{"compound": "B33 ZrNi", "space_group": "Cmcm", "system": "(010) surface, 20.0 Å film", "method": "LDA", "remark": "doubtful: it includes the strain energy of another functional's geometry", "surface energy per unit area [J/m²]": 1.9}
{"compound": "TeSe", "space_group": "P4/mmm, tetragonal", "system": "(110) slab, t_film = 11.5 Å", "method": "PBEsol", "surface energy per unit area [J/m²]": 0.2}
{"compound": "chalcopyrite ZnGeP2", "space_group": "I-42d", "system": "(110) surface, 5.8 Å film", "method": "LDA", "remark": "doubtful: it includes the strain energy of another functional's geometry", "surface energy per unit area [J/m²]": 1.1}
{"compound": "RuIrSi2", "space_group": "P4/mmm", "system": "(110) surface, 6.3 Å film", "method": "PET-OMAD-S (machine-learned potential)", "surface energy per unit area [J/m²]": 1.1}